Calculated properties

HSE06 gives Rb2CaMgF6 (space group Fm-3m) an electron band mass of 0.48 m0.

HSE06 predicts that Ba2CaS3 (space group Immm, no. 71) (remark: doubtful) has an electron band mass of 0.42 m0.

r2SCAN gives Cd4S3Te (space group Cm, no. 8) an electron band mass of 0.13 m0.

WC gives Ag2Ga2SeSTe2 (space group C2, no. 5) an electron band mass of 0.08 m0.

rVV10 predicts that HRhS2 (space group Pmn21, no. 31) has an electron band mass of 0.31 m0.

MS-B86bl predicts that NaYW2O8 (space group I-4, no. 82) (remark: doubtful) has an electron band mass of 2.01 m0.

r2SCAN+D4 gives Na2AgI3 (space group Immm, no. 71) an electron band mass of 0.29 m0.

PBEsol gives Ag2InBSe4 (space group I-4, no. 82) an electron band mass of 0.07 m0.